SiAl₂ (space group P-3m1, No. 164), with the lattice vectors of GaAl₂ by PBEsol (remark: doubtful: the k-mesh, or the interpolation on it, may be too coarse) => density of states within about 0.2 eV of the Fermi energy 0.444 states/eV per atom
Ba₄P₂FCl (space group C2/m, No. 12), +1% (010) biaxial strain by PET-MAD-S 1.6 (machine-learned potential) => volume per atom 33.3 Å³ per atom
Ta2VRu3Si3 (space group Amm2) by SevenNet-0 (machine-learned potential) => enthalpy of formation -0.65 eV atom⁻¹
yttrium oxyselenide (space group P-3m1, No. 164), -2% axial strain in the [0001] direction by PBEsol => harmonic mean of the directional hole effective masses 0.662 m_e, energy relative to the unstrained structure 3.560 meV per atom, uniaxial tensile stress (negative in compression) -3.378 GPa
Ge2SeTe, sheet by rev-vdW-DF2 => IP 4.47 eV
BaSrZr₂O₆ (space group Fm-3m, No. 225), with the lattice vectors of BaSrTi₂O₆ by MACE-MPA-0 (machine-learned potential) => longitudinal sound speed in the polycrystalline material 8.597 km/s, transverse wave speed cT in a polycrystalline solid 4.507 km/s, Debye temperature from elastic constants 643.3 K
Co₃Ni₃Cu₂ (space group Pmm2, No. 25) by PET-OMat-S (machine-learned potential) => lowest zone-center optical phonon frequency (negative if imaginary) 113.2 cm^-1
Ti₂Nb₃CN₄ (space group Immm, No. 71), +1.2% (010) biaxial strain by optB88-vdW => density of states within about 0.2 eV of the Fermi energy 0.426 states/eV per atom
platinum by PBE (remark: doubtful) => single-crystal elastic constant C11 307.9 GPa [experimental value: C11 347 GPa (cubic, single crystal, 298 K)]
elemental iron (space group I4/mmm, No. 139) by PBEsol => density of states within about 0.4 eV of the Fermi energy 1.336 states/eV per atom, largest atomic spin magnetic moment 1.631 Bohr magnetons [experimental value: Fe (γ, Fm-3m): ordered moment 0.7 μB (for Fe, neutron diffraction)]
CdCu₃O₄ (space group Pm, No. 6) by PET-OMat-S (machine-learned potential) (remark: without LO-TO splitting) => highest optical phonon frequency at Γ 491 cm^-1
potassium metaniobate (space group Amm2, No. 38), Pm before optimization by PBEsol (remark: doubtful) => nearest-neighbor distance averaged over all atoms 2.060 Å, d_min(Nb–any atom) 1.864 Å